First-principles data

HSE12s run on Pt2Si3 (P63/mmc), Fe substituting for Si (6-fold site), 4.17% Fe finished: electronic DOS in a window of about ±0.4 eV centered on the Fermi energy = 0.223 states/eV per atom, DOS spin polarization near EF = 4.13 %, net spin magnetic moment per cell = 3.681 Bohr magnetons, largest single-site spin moment (m_max) = 3.721 Bohr magnetons
r2SCAN+rVV10 run on Cu2Al3 (P-3m1), Zn substituting for Cu, 1 in 12 finished: electronic DOS in a window of about ±0.4 eV centered on the Fermi energy = 0.242 states/eV per atom
r2SCAN+SOC run on orthorhombic Ag2 Ca5 Cd1 (Fmmm), point defect Mg_{Ag}, 1-in-8 replacement finished: electronic DOS in a window of about ±0.4 eV centered on the Fermi energy = 0.689 states/eV per atom
HSE06 run on cubic Al1 Cu7 (Fm-3m), point defect Ga_{Al}, 1-in-4 replacement finished: electronic DOS in a window of about ±0.4 eV centered on the Fermi energy = 0.217 states/eV per atom
PBEsol run on orthorhombic Cu1 P1 Zr2 (Amm2), point defect Ag_{Cu}, 1-in-7 replacement (remark: doubtful: it relaxed to a cell whose proportions differ from the given one's by over 8%) finished: electronic DOS in a window of about ±0.4 eV centered on the Fermi energy = 0.637 states/eV per atom
r2SCAN+D3(BJ)-ATM+SOC run on Ti2NbIn (P4/mmm) finished: electronic DOS in a window of about ±0.4 eV centered on the Fermi energy = 1.005 states/eV per atom
HSE06 run on Rh3Pt (Pm-3m), neutral N interstitial, 32-atom cell finished: electronic DOS in a window of about ±0.4 eV centered on the Fermi energy = 1.098 states/eV per atom
r2SCAN run on Hf2Ti3Al2C3 (R-3m), neutral Al vacancy, 40-atom cell finished: electronic DOS in a window of about ±0.4 eV centered on the Fermi energy = 0.375 states/eV per atom